Calculated properties

ordered Zr0.25Ti0.75(210) (space group Pmmn) was studied in r2SCAN, where its γ_surf equals 2.12 J m-2. The (10-11) surface of Sr4Ga8Ge15 (space group R3) was studied in r2SCAN+rVV10 (remark: may be polar), where its γ_surf equals 0.98 J m-2. Within r2SCAN, CsBaSb(101) (space group Pnma) is found to have a γ_surf of 0.31 J m-2. The (102) surface of CdAs4 (space group P41212) was studied in r2SCAN+rVV10, where its γ_surf equals 0.67 J m-2. A (10-14)-oriented surface of TlSbTe2 (thallium antimony telluride) (space group R-3m) was studied in r2SCAN+rVV10, where its γ_surf equals 0.32 J m-2. The (111) surface of ZnAl2SiN4 (space group P-42m) was studied in r2SCAN (remark: may be polar), where its γ_surf equals 2.78 J m-2. Within r2SCAN, ScSbTe3(001) (space group Fddd) is found to have a γ_surf of 0.17 J m-2. Within r2SCAN, GeSb4SiO7(BO3)2(1-10) (space group P1) is found to have a γ_surf of 0.25 J m-2.